Simulation summary

the reaction SnF3Cl(g) → SnF2Cl(g) + F(g) was studied in B2GP-PLYP-D3(BJ)//ωB97X-D3(BJ) (remark: not checked against measurements), where its ΔE_diss(0 K) equals 4.53 eV.
The reaction YCl2* + F* → Y vacancy + YFCl2(g) at a top Y atom (originally bonded to 8 F) on (010) surface of YF3 (surface unit cell of 1.66 nm²) was studied in ωB97M-V//r2SCAN+rVV10 (remark: not checked against measurements), where its energy cost of releasing the etch product from the surface into the gas phase equals 6.54 eV.
An O atom (bonded to 1 Ga and 2 Zn; to 1 In, 1 Ga and 1 Zn without the defect; 2.35 Å from the defect) at an O vacancy (charge +2; the missing O was bonded to 2 In and 2 Zn; nearest metals Zn at 1.9 Å, Zn at 2.3 Å, In at 2.3 Å, In at 3.0 Å and Zn at 3.3 Å) in InGaZnO4 in a low-density amorphous state at 4.75 g/cm³ was studied in LAK on r2SCAN geometries (remark: such values missed their lab check; a learned potential made the glass; the structure isn't a minimum in HSE06; includes a lasting rearrangement of the glass), where its electric quadrupole coupling constant C_Q of the O-17 nucleus equals 3.25 MHz.
Within r2SCAN + a Boltzmann size-effect model, Ru2Sc [P63/mmc, no. 194] (J ∥ [-12-10] on (10-10), single crystal, Fuchs-Sondheimer-type diffuse surfaces with p = 0) (remark: not checked against measurements; its bulk resistivity comes from a calculation that missed its lab check) is found to have a resistivity of a 5 nm wide square wire at 295 K of 99.1 μΩ·cm, a resistivity of a 10 nm wide square wire at 295 K of 86.1 μΩ·cm and a resistivity of a 20 nm wide square wire at 295 K of 79.9 μΩ·cm.
the hydrolysis of the Si–F bond of SiH3-F in water (model with 3 extra explicit waters, reacting associatively in pure water) was studied in ωB97M-V/SMD//B3LYP-D4 (remark: this method missed its lab check; no saddle was found, so a constrained structure stands in for it; in ωB97M-V/SMD it lies below a neighboring minimum, so is no barrier from that side), where its activation free energy from the separated reactants to the first transition state (Si–O bond formation) at 25 °C equals 19.8 kJ/mol.
Within RPBE ΔSCF on r2SCAN+rVV10 geometries, a C atom (bonded to O and 3 C; one of 4 alike) of gaseous tetrakis(tert-butoxo)tin (Sn(OtBu)4) (isolated molecule) is found to have a C 1s CEBE (vs. vacuum, calibrated to one measured line) of 291.62 eV and a C 1s core-level shift with respect to C bound to 4 H atoms in gaseous CH4 of 0.78 eV.
The band of the C-C stretch of CH bonded to two C (mixed with the skeletal bend at CH bonded to two C; bend of CH bonded to two C; the 4th highest in wavenumber of 4 such; one mode per cell) at the reacting site after the step O-H* + SiPh(OMe)3 → O-SiPh(OMe)2* + MeOH on α-cristobalite SiO2(101) surface with 4.9 single silanol groups per nm² (1.6 nm² supercell) was studied in rev-vdW-DF2 (remark: such values missed their lab check in r2SCAN+rVV10; the product may have lower forms), where its vibrational frequency in the harmonic approximation equals 1023 cm⁻¹.
the Mo + I system (two neutral atoms in free space) (lowest-lying state found, unrestricted orbitals) was studied in scalar-relativistic r2SCAN, where its twice the total spin projection (2S_z) at 1.4 Å equals 1, its twice the total spin projection (2S_z) at 1.5 Å equals 1, its twice the total spin projection (2S_z) at 1.6 Å equals 5, its twice the total spin projection (2S_z) at 1.8 Å equals 5, its twice the total spin projection (2S_z) at 2 Å equals 5 and its twice the total spin projection (2S_z) at 2.2 Å equals 5.
Within ωB97X-D3(BJ), gaseous Hf(SMe)4⁻ (doublet, anion of: tetrakis(methanethiolato)hafnium) is found to have a Hf Hirshfeld charge of 0.33 e, a least positive Hirshfeld charge on one methanethiolato ligand of -0.34 e, a most positive Hirshfeld charge on one methanethiolato ligand of -0.31 e, a Hf Hirshfeld spin population of 0.70, a lowest Hirshfeld spin population on one methanethiolato ligand of 0.07 and a highest Hirshfeld spin population on one methanethiolato ligand of 0.08.
substitutional N on the O site in amorphous In-Ga-O (In:Ga = 3:1) (averaged over sites, Fermi level at E_C, chemical potentials from ½N2 and ½O2) was studied in HISS (remark: a learned potential made the glass; not checked against measurements, and a related check on crystals missed), where its E_form, charge state +1 equals 5.67 eV and its E_form, charge state -1 equals 3.90 eV.
the unimolecular gas-phase decomposition of Zn(OH) to Zn + OH was studied in r2SCAN-D4//ωB97X-D3(BJ) (remark: not checked against measurements), where its ΔE_diss(0 K) equals 1.93 eV.
the Br + Y system (two neutral atoms in free space) (sign convention: + for a positive Y end, state: lowest found) was studied in scalar-relativistic r2SCAN, where its dipole moment function μ(R) at R = 2.2 Å equals 1.32 D.
The reaction RuCpEt(CO)2 → C9H9O2Ru* + H* (by C-H scission; RuCpEt(CO)2 = dicarbonyl(cyclopentadienyl)(ethyl)ruthenium) at a full inhibitor layer of aniline (bound by aniline → C6H6N* + ½ H2; 1.9 per nm²) on clean Ru(0001) (1.57 nm² surface unit cell, gas-phase pressure of 10 Pa) was studied in transition-state theory on optB88-vdW//r2SCAN+rVV10 (remark: not checked against measurements; a higher saddle may lie on the way; an unconfirmed saddle; assumes that the H is carried off; with estimated vibrations), where its log₁₀ of the net reaction rate per surface site (s⁻¹) at 150 °C, side reactions ignored equals 4.2, its log₁₀ of the net reaction rate per surface site (s⁻¹) at 250 °C, side reactions ignored equals 4.2 and its log₁₀ of the net reaction rate per surface site (s⁻¹) at 350 °C, side reactions ignored equals 4.1.
Si on Hf's site next to a vacancy of O in monoclinic HfO2 [P21/c] (charge -1, spin 1/2, on the O site with 3 Hf at a mean 2.08 Å, about C1 symmetry, nucleus: O with 3 Hf at 2.04 to 2.14 Å, 2.88 Å from the atom with the most spin) was studied in r2SCAN on HSE06 geometries (remark: in a test radical the isotropic part was over 25% off the all-electron value), where its ¹⁷O isotropic hyperfine coupling constant equals -17.3 MHz and its ¹⁷O dipolar hyperfine coupling T (A∥ = a_iso + 2T) equals -1.64 MHz.
Within LC-ωPBE-D3(BJ)/SMD//B3LYP-D4, the aqueous cleavage of the Ga-O bond of Ga(OH)F(H2O)-OGa(OH)2(H2O) (a cluster model of Ga2O3) by water (3 further explicit waters, in pure water, hydrolysis) (remark: this method missed its lab check; the metal has fewer neighbors than in many solids, so may react far more easily than its film; the metal may hold too few waters; ωB97M-V's barriers on metals are below measured ones; forms with a further bridge, which can be much lower, were left out) is found to have a Gibbs free energy barrier at 25 °C (largest rise from the reactants or any preceding minimum) of 30.5 kJ/mol and a log10(k_Eyring/s⁻¹) per bond at 25 °C in pure water of 7.4.
Within ωB97X-D3(BJ), the transition state of the gas-phase reaction HfI4 + Si(OH)(OSiH3)3 → Hf(OSi(OSiH3)3)I3 + HI (singlet path; second reactant: a molecular model of a lone silanol; surface modeled: silica) (remark: another of the model's groups binds in the highest saddle, which may lie too low) is found to have a length of the forming H–I bond of 1.73 Å and a Mayer bond index for the forming H-I bond of 0.72.
Within RPBE ΔSCF on r2SCAN+rVV10 geometries, a surface Ir atom (bonded to 9 Ir, and to Zr of the adsorbate; level with the adsorbate-free surface's top heavy atom) beside intact adsorbed ZrCl4 on clean Ir(111) (adsorption density 0.98 nm⁻²) (remark: its lab check passed, but had no case like this) is found to have an Ir 4f7/2 core-electron binding energy (CEBE) from E_F on a scale anchored to one measured line of 60.43 eV and an Ir 4f7/2 CLS relative to the substrate component of -0.38 eV.
Within scalar-relativistic r2SCAN, the H + Pt system (two neutral atoms in free space) (minimum-energy electronic state among those found) is found to have a highest occupied orbital eigenvalue ε_H at 0.7 Å of -6.44 eV, a highest occupied orbital eigenvalue ε_H at 0.8 Å of -6.37 eV, a highest occupied orbital eigenvalue ε_H at 0.9 Å of -6.30 eV, a highest occupied orbital eigenvalue ε_H at 1 Å of -6.23 eV, a highest occupied orbital eigenvalue ε_H at 1.1 Å of -6.16 eV and a highest occupied orbital eigenvalue ε_H at 1.2 Å of -6.11 eV.
the gas-phase dissociative electron attachment e⁻ + BMe(OH)2 → B(OH)2⁻ + CH3 was studied in B2GP-PLYP-D3(BJ)//ωB97X-D3(BJ) (remark: not checked against measurements), where its thermochemical reaction threshold ΔE(0 K) equals 4.00 eV.
Within scalar-relativistic r2SCAN, the Cu + Ga system (two neutral atoms in free space) (sign convention: + for a positive Ga end, state: lowest found) is found to have a dipole moment function μ(R) at R = 0.25 Å of -1.27 D, a dipole moment function μ(R) at R = 0.3 Å of 0.26 D, a dipole moment function μ(R) at R = 0.35 Å of 0.16 D, a dipole moment function μ(R) at R = 0.4 Å of 0.14 D, a dipole moment function μ(R) at R = 0.45 Å of 0.27 D and a dipole moment function μ(R) at R = 0.5 Å of 1.48 D.
gaseous Ag(allyl) was studied in ωB97M-V//PBE0-D3(BJ), where its spin multiplicity of the ground state equals 1.
Within rev-vdW-DF2, the carbon-depositing step CCN* → CN* + C* on aluminum-terminated Al3Ti(110) (remark: a much lower path may exist) is found to have a C–C distance at the transition state (breaking bond) of 2.18 Å, an absolute value of the transition-state imaginary frequency, frozen slab of 311 cm⁻¹, a transition-state net Bader charge of the adsorbate of -4.16 e and a ΔZPE‡ (forward) of -0.09 eV.
Within a mean-field microkinetic model on rev-vdW-DF2 (worse than guessing on published processes), TiAl thermal ALD (Ti(C6H6)2 → AlI3 → H2) on Al-terminated gamma-TiAl(110) (doses: 10 Pa for 2 s then 100 Pa for 10 s then 100 Pa for 10 s, with 5 s purges) (remark: this model missed its lab check; the model has no sink for the precursor's carbon, so any that stays limits growth; saturation is unsure, as dense layers rebuild the surface; no growth of TiAl, with solid TiC favoured; that may be false, as this functional puts deposition too far uphill; not yet steady; the lack of growth may be false, as a ligand can't leave in the model) is found to have a net Al growth per cycle at 100 °C of 0.0072 atoms/nm², a net Ti growth per cycle at 100 °C of -0.0058 atoms/nm², a net Al growth per cycle at 200 °C of 0.00 atoms/nm² and a net Ti growth per cycle at 200 °C of 0.00 atoms/nm².
the gas-phase reaction HCl + SiH(OSiH3)3 → H2 + SiCl(OSiH3)3 (second reactant: a molecular model of a hydride; surface modeled: silica) was studied in ωB97X-D3(BJ), where its molar reaction entropy Δ_rS at T = 298 K and p = 1 bar equals -5.3 J/(mol K) and its vibrational zero-point term in Δ_rH equals -10.7 kJ/mol.
An O atom (bonded to 2 In, 1 Ga and 1 Zn at 1.88 to 2.60 Å) in amorphous multicomponent oxide with In, Ga and Zn cations in a mole ratio of 2:1:1 (melt-quench model no. 7, without defects) was studied in LAK on r2SCAN geometries (remark: such values missed their lab check; a learned potential made the glass; the sign means little, as η is near 1), where its electric quadrupole coupling constant C_Q of the O-17 nucleus equals 2.32 MHz.
The reaction ZrCl3* + F* + HCl(g) → ZrCl4* + HF(g) at a top Zr atom (originally bonded to 6 F) on amorphous-phase ZrF4 (surface unit cell of 1.39 nm²) was studied in r2SCAN+rVV10 (remark: not checked against measurements; a state may be metastable; one site of one small amorphous model), where its energy change on ligand uptake equals 0.68 eV.
PO_ads → O_ads + P_ads on NiSi(111), Ni/Si-terminated was studied in optB88-vdW//rev-vdW-DF2 (remark: not checked against measurements), where its ΔE of reaction with adsorbates at infinite separation equals -0.74 eV.
Within one-shot HSE06 on r2SCAN+rVV10 orbitals and geometries, a free-standing (110) slab of monoclinic (P21/c) Hf0.5Zr0.5O2 with 8 cation layers (hafnium planes alternating with zirconium planes, each surface carrying 3 NH in place of 3 O per 38 Å² cell) (remark: not checked against measurements) is found to have a surface energy σ (mean of both faces, relative to the crystal and free NH3 and H2O at 0 K) of 2.78 J/m^2, a formation energy relative to bulk monoclinic P21/c and gas-phase NH3 and H2O at 0 K of 829.8 meV per cation, a ΔE_bulk of the parent phase relative to the m-phase (P21/c) of 0.1 meV per cation and a reaction energy ΔE per replacement of O with NH on the pristine film, consuming NH3 and releasing H2O (negative if favourable) of 1.066 eV.
The etch step (*Ge)(*GeH)(*Si)SiH + HF(g) + HF(g) → (*Ge)(*GeH)(*Si)SiF + HF(g) + H2(g) (HF replacing H, with a second HF as the proton's relay) on Si0.5Ge0.5(100) (2×1) reconstruction with one H on each atom of the dimers (Si site, starting bonds (Å): H 1.49, Si 2.36, Ge 2.40, Ge 2.45, cell 1.22 nm²) was studied in RPBE//r2SCAN+rVV10 (remark: r2SCAN+rVV10 missed its lab check on barriers; one random arrangement of the alloy), where its activation energy from the adsorbed state equals 1.17 eV, its TS energy relative to separated reactants equals 1.15 eV and its reverse activation energy from the adsorbed products equals 2.05 eV.
the gas-phase reaction MoOF4 + SiH(OSiH3)3 → Mo(Si(OSiH3)3)(OH)F4 (second reactant: a molecular model of a hydride; surface modeled: silica) was studied in ωB97X-D3(BJ) (remark: a species has a lower, rearranged form), where its Hirshfeld charge at the Mo center of the product equals 0.91 e.
the third transition state in the aqueous oxidation of the Si-Sb bond of SiH2(OH)-SbH2 (a cluster model of antimony-doped silicon) by peracetic acid (3 further explicit waters, etchant at 1 mol/L, multistep oxidation; at this point: Si-O forms and Si-Sb breaks) was studied in ωB97M-V/SMD//B3LYP-D4, where its Wiberg bond index (WBI) for the Si-Sb bond to the departing group equals 0.53, its intrinsic atomic orbital (IAO) charge on the Si center equals 1.07 e, its net atomic charge of the leaving Sb from IAO population analysis equals 1.03 e and its Wiberg bond order (WBO) of the forming silicon–oxygen bond equals 0.04.
Within transition-state theory on PBEsol, an Rh monomer on Rh(111) (remark: the same calculation in r2SCAN+rVV10 missed its lab check on barriers; functionals disagree on its spin) is found to have an adatom hop rate per path along the easy diffusion direction at 25 °C of 7.8e+09 s⁻¹, an adatom hop rate per path along the easy diffusion direction at 100 °C of 2.4e+10 s⁻¹ and an adatom hop rate per path along the easy diffusion direction at 250 °C of 8.6e+10 s⁻¹.